Within PBEsol, CaMnSi2O6 [R-3] (-3% uniaxial strain along [11-20]) is found to have a net magnetic moment μ of 0.50 μB per atom.
MnB2 [P63/mmc] was studied in r²SCAN, where its net magnetic moment μ equals 0.62 μB per atom. In the lab, MnB2 (AlB2 type, P6/mmm) shows a saturation moment per atom of 0.0633 μB.
triclinic Co3Pt6Ni2Pd [P-1] was studied in HSE06, where its net magnetic moment μ equals 0.86 μB per atom.
monoclinic LiMnCl6 [C2/m] (constrained to the LiTcCl6 lattice) was studied in rVV10, where its net magnetic moment μ equals 0.25 μB per atom.
Within LDA, tetragonal Ni3Cu [P4/mmm] is found to have a net magnetic moment μ of 0.39 μB per atom.
Within LDA, Fe2Co3Ge [P-3m1] is found to have a net magnetic moment μ of 1.70 μB per atom.
cubic Co3NiMn4 [Im-3m] was studied in PBEsol, where its net magnetic moment μ equals 2.10 μB per atom.
orthorhombic manganese aluminum (MnAl) [Cmcm] was studied in PBEsol, where its net magnetic moment μ equals 1.17 μB per atom.
Within PBEsol, tetragonal TbRu2B2 [I4/mmm] is found to have a net magnetic moment μ of 1.23 μB per atom.
Within r²SCAN0, trigonal BaCo2F6 [P-31m] is found to have a net magnetic moment μ of 0.67 μB per atom.
Within PBEsol+SOC, tetragonal TaCo3 [I4/mmm] is found to have a net magnetic moment μ of 0.56 μB per atom.
rhombohedral GdRhH6 [R-3m] was studied in PBEsol, where its net magnetic moment μ equals 0.88 μB per atom.
tetragonal Fe4Al3Ge [P4/mmm] was studied in WC, where its net magnetic moment μ equals 0.20 μB per atom.
cubic IrCo7 [Fm-3m] (constrained to the IrRh7 lattice) was studied in r²SCAN+rVV10, where its net magnetic moment μ equals 1.87 μB per atom.
Within LAK, tetragonal Ti2FeIr2PdAl2 [P-4m2] is found to have a net magnetic moment μ of 0.11 μB per atom.
tetragonal Fe2CuAl3 [P4/mmm] was studied in rVV10+SOC, where its net magnetic moment μ equals 0.00 μB per atom.
monoclinic VCrNi10 [C2/m] was studied in PBEsol, where its net magnetic moment μ equals 0.13 μB per atom.
orthorhombic PdNO2F6 [Cmmm] (at 1.5 GPa) was studied in rVV10, where its net magnetic moment μ equals 0.10 μB per atom.
Within PBEsol, cubic VIr [Pm-3m] is found to have a net magnetic moment μ of 0.77 μB per atom.
cubic Mn2FeAl [F-43m] was studied in r²SCAN, where its net magnetic moment μ equals 2.27 μB per atom.
cubic TiFe2In [Fm-3m] was studied in LDA, where its net magnetic moment μ equals 0.21 μB per atom.
Within PBEsol, rhombohedral MgLa2FeSe6 [R-3] is found to have a net magnetic moment μ of 0.15 μB per atom.
L21 CeAu2In was studied in r²SCAN, where its net magnetic moment μ equals 0.25 μB per atom.
Within HSE06, cubic Ba2RuInO6 [Fm-3m] ((111)-plane biaxial strain: +0.5%) (remark: not the ground state) is found to have a net magnetic moment μ of 0.30 μB per atom.